Na on C's site in 4H-SiC in P63mc (on the 2b site with 4 Si neighbours at a mean 1.88 Å) was studied in HSE06, where its Na–Si nearest-neighbour bond length for charge 0 equals 2.35 Å, its off-centre displacement of the Na atom at charge 0 equals 0.94 Å, its Na–C nearest-neighbour bond length for charge -1 equals 2.35 Å and its off-centre displacement of the Na atom at charge -1 equals 0.92 Å.